| Formula | Space group | Functional | Remark | Result |
|---|---|---|---|---|
| Rb₂AgBrCl₆ | I4/mmm, tetragonal | r²SCAN+rVV10 | - | EFG tensor eigenvalue V_zz for Br -97.4 ×10²¹ V/m²; electric field gradient asymmetry η at the bromine nucleus 0.00; Br quadrupolar coupling constant C_Q (absolute value) 727 MHz; position of the highest-frequency peak in the bromine NQR spectrum 364 MHz |
| Ba₂Sr₄Ca₃ | C2/m, monoclinic | r²SCAN | - | mean Ba Bader volume 49.5 Å^3; mean Sr Bader volume 42.3 Å^3; mean Ca Bader volume 70.8 Å^3 |
| YInMo₂O₈ | P3̄m1, trigonal | r²SCAN+U | - | electron effective mass m* 1.60 m_e |
| dysprosium(III) tungstate | C2/c, monoclinic | r²SCAN | - | energy separation between the two highest valence bands 0.00 eV |
| PaHBr₂ | P6₃/mmc, hexagonal | r²SCAN+rVV10 | - | site-resolved magnetic moment (Pa) 1.16 μ_B; site-resolved magnetic moment (H) 0.03 μ_B |
| Mg₂VO₃ | Immm, orthorhombic | HSE | - | theoretical bandgap 3.25 eV |
| CaYAgGe | F4̄3m, cubic | r²SCAN | - | interband ε_2 at 0.5 eV 21; interband ε_2 at 0.75 eV 15; interband ε_2 at 1 eV 15; interband ε_2 at 1.25 eV 18; interband ε_2 at 1.5 eV 21; interband ε_2 at 2 eV 13 |
| LaRhPt₂Ga₄ | R3̄m, rhombohedral | r²SCAN | - | theoretical bandgap 0.00 eV |
| Y6Bi2SbSe3 | C2/m | r²SCAN+rVV10 | - | average interband contribution to Im(ε) in the 800–2500 nm range 8.2 |
| La₄GaPS₂ | P2/m, monoclinic | r²SCAN+rVV10 | - | color coordinate L* 59; a* coordinate in CIELAB color space 3; b* coordinate in CIELAB colour space -1; C* value in CIELAB color space 3 |
| HfZrPtCu | Amm2, orthorhombic | r²SCAN | - | plasma frequency 3.25 eV; r.m.s. Fermi speed 3.21 ×10⁵ m/s; interconnect figure of merit ρλ 16.4 ×10⁻¹⁶ Ω m²; smallest intraband plasma frequency 2.63 eV; highest plasma frequency ω_p in any direction 4.09 eV; electrical resistivity times electron mean free path (ρ·λ) for transport along the best axis 11.1 ×10⁻¹⁶ Ω m² |
| Sr₂NiIr₃Si₄ | P4̄m2, tetragonal | r²SCAN | - | worst-axis resistivity scaling figure of merit ρ_0 × λ 47.3 ×10⁻¹⁶ Ω m²; transport spin polarization P_t 6 % |
| Bi₁₂CoO₂₀ sillenite | - | r²SCAN+U | - | mean Bi Bader volume 19.8 Å^3; mean Co Bader volume 8.7 Å^3; mean O Bader volume 14.1 Å^3 |
| C₁₃H₁₄ClN₃O₃ | P1̄, triclinic | r²SCAN+rVV10 | - | electron occupation of the 2p subshell per nitrogen atom 3.4; centroid of the occupied N 2p PDOS (E_VBM = 0) -4.65 eV; electron occupation of the 3p subshell per chlorine atom 5.0; centroid of the occupied Cl 3p PDOS (E_VBM = 0) -3.27 eV |
| CsTiON | Pca2₁, orthorhombic | r²SCAN | - | electron effective mass along [001] 0.83 m_e; conduction-band effective mass along a 1.1 m_e |
| Rb₂Sm₂US₆ | C2/m, monoclinic | r²SCAN+rVV10 | 4f levels left out | distance to the convex hull 15 meV/atom; D_calc 4.48 g/cm3; net magnetic moment excluding 4f moments 0.00 μB per formula unit |